DFT results

Crystal & Case & Theory & Remark & Result \\
\hline
OH-terminated amorphous SiO$_2$ (4.1 OH nm⁻²) & tetrakis(dimethylamido)molybdenum adsorbed on a full inhibitor layer of (dimethylamino)trimethylsilane (bound by SiMe3(NMe2) + H* → SiC3H9* + C2H7N; 2.8 per nm²), less one molecule per cell,, 1.45 nm² supercell, gas pressure 10 Pa & transition-state theory on rev-vdW-DF2//r²SCAN+rVV10 & not checked against measurements; one patch of a glass that a learned potential made; the slab has a lower form; with estimated vibrations & log10 of the equilibrium fractional coverage of the molecular (non-dissociated) precursor state at 250 °C, ignoring its reactions -10.3 \\
amorphous Al2O3 with 7.2 OH per nm² & MoOCl4 adsorbed on a full inhibitor layer of ethanol (bound by EtOH + OH* → C2H5O* + H2O; 5.4 per nm²), less one molecule per cell,, 1.11 nm² cell, gas at 10 Pa & transition-state theory on rev-vdW-DF2//r²SCAN+rVV10 & not checked against measurements; one patch of a glass that a learned potential made; the slab has a lower form; with estimated vibrations & log10 of the equilibrium fractional coverage of the molecular (non-dissociated) precursor state at 400 °C, ignoring its reactions -7.9 \\
bare copper(111) & H2 adsorbed on a full inhibitor layer of methanesulfonic acid (bound by MeSO3H → CH3SO3* + ½ H2; 5.4 per nm²), 1.48 nm² supercell, gas pressure 10 Pa & transition-state theory on r²SCAN+rVV10 & this method missed its lab check on layers' densities and losses & log10 of the equilibrium fractional coverage of the molecular (non-dissociated) precursor state at 250 °C, ignoring its reactions -11.0 \\
bare ruthenium(0001) & HfCl4 adsorbed on a full inhibitor layer of diethyl sulfide (bound by Et2S → C2H5S* + C2H5*; 2.5 per nm²), 1.57 nm² supercell, gas pressure 10 Pa & transition-state theory on r²SCAN+rVV10 & not checked against measurements; the inhibitors move aside, over an unknown barrier; with estimated vibrations & log10 of the equilibrium fractional coverage of the molecular (non-dissociated) precursor state at 250 °C, ignoring its reactions 0.0 \\
OH-terminated amorphous HfO$_2$ (6.7 OH nm⁻²) & HfCl4 adsorbed on a full inhibitor layer of ethanol (bound by EtOH + OH* → C2H5O* + H2O; 5.9 per nm²), 1.19 nm² supercell, gas pressure 10 Pa & transition-state theory on rev-vdW-DF2//r²SCAN+rVV10 & not checked against measurements; one patch of a glass that a learned potential made; with estimated vibrations & log10 of the equilibrium fractional coverage of the molecular (non-dissociated) precursor state at 250 °C, ignoring its reactions -8.8 \\
a-Si$_3$N$_4$ slab terminated by NH$_2$ (4.3 nm⁻²) and NH (4.3 nm⁻²) & tricarbonyl(1,3-cyclohexadiene)ruthenium adsorbed on a full inhibitor layer of butanal (bound by butanal → C4H8O*; 0.9 per nm²), 1.16 nm² supercell, gas pressure 10 Pa & transition-state theory on r²SCAN+rVV10 & not checked against measurements; one patch of a glass that a learned potential made; the slab has a lower form; with estimated vibrations & log10 of the equilibrium fractional coverage of the molecular (non-dissociated) precursor state at 250 °C, ignoring its reactions -7.1 \\
TiN(100) (clean surface) & bis(cyclopentadienyl)dihydridomolybdenum adsorbed, 1.16 nm² supercell, gas pressure 10 Pa & transition-state theory on r²SCAN+rVV10 & not checked against measurements; crowded by its periodic images; the adsorbed molecule has a nearly broken bond & log10 of the equilibrium fractional coverage of the molecular (non-dissociated) precursor state at 250 °C, ignoring its reactions 0.0 \\
bare tungsten(110) & dicarbonyl(cyclopentadienyl)cobalt adsorbed, 1.13 nm² supercell, gas pressure 10 Pa & transition-state theory on rev-vdW-DF2//r²SCAN+rVV10 & this method missed its lab check on desorption; the adsorbed molecule has a nearly broken bond & log10 of the equilibrium fractional coverage of the molecular (non-dissociated) precursor state at 250 °C, ignoring its reactions 0.0 \\
bare molybdenum(110) & tricarbonyl(trimethylenemethane)ruthenium adsorbed on a full inhibitor layer of (dimethylamino)trimethylsilane (bound by SiMe3(NMe2) → SiC5H14N* + ½ H2; 2.0 per nm²), less one molecule per cell,, 1.54 nm² supercell, gas pressure 10 Pa & transition-state theory on rev-vdW-DF2//r²SCAN+rVV10 & not checked against measurements; the adsorbed molecule has taken so much charge that it has all but reacted; with estimated vibrations & log10 of the equilibrium fractional coverage of the molecular (non-dissociated) precursor state at 250 °C, ignoring its reactions 0.0 \\
native oxide of molybdenum, modeled as amorphous MoO$_3$ with 4.1 OH per nm² & MoOF4 adsorbed, 1.46 nm² supercell, gas pressure 10 Pa & transition-state theory on HSE06-D3(BJ)//r²SCAN+rVV10 & not checked against measurements; one patch of a glass that a learned potential made & log10 of the equilibrium fractional coverage of the molecular (non-dissociated) precursor state at 250 °C, ignoring its reactions -5.5 \\
hydroxylated m-ZrO$_2$(-111) with 4.5 × 10¹⁴ bridging OH/cm² & H2 adsorbed on a full inhibitor layer of acetic acid (bound by AcOH + OH* → C2H3O2* + H2O; 4.5 per nm²), 1.33 nm² supercell, gas pressure 10 Pa & transition-state theory on rev-vdW-DF2//r²SCAN+rVV10 & r2SCAN+rVV10 missed its lab check on layers' densities and losses & log10 of the equilibrium fractional coverage of the molecular (non-dissociated) precursor state at 250 °C, ignoring its reactions -7.9 \\